At the PBE0 level, Sn3SiS4Se4 (space group P2/m) (+0.75% biaxial strain in the (100) plane) shows a computed bandgap energy of 2.10 eV.